Simulation summary

When the step in which adsorbed HCOOH and adsorbed Cl react to give adsorbed HCOO and adsorbed HCl on Rh(100) is calculated with harmonic transition-state theory on optB88-vdW//rev-vdW-DF2 (remark: the same calculation in rev-vdW-DF2 missed its lab check on barriers; freeing the products takes more than this barrier; probably too high; no saddle, and the path may rise further; a reactant or product has no intact minimum), the log10 of the site-normalized forward rate constant in s⁻¹ at unit coverages, 200 °C is 4.5, the log10 of the site-normalized forward rate constant in s⁻¹ at unit coverages, 300 °C is 6.1 and the log10 of the site-normalized forward rate constant in s⁻¹ at unit coverages, 400 °C is 7.3.